Simulation summary

SnNi4Sr2Sb3 [P-4m2], neutral antisite Sn on the Ni sublattice (site 1 of 3), 30 atoms per supercell; DFT (r2SCAN); mean radial displacement of the defect's first coordination shell (positive outward): 0.260 angstrom; maximum host-atom displacement Δr_max: 0.262 angstrom
ordered Li2S0.5Se0.5 [P4/mmm], neutral antisite Se on the S sublattice, 48 atoms per supercell; DFT (r2SCAN); mean radial displacement of the defect's first coordination shell (positive outward): 0.061 angstrom; maximum host-atom displacement Δr_max: 0.061 angstrom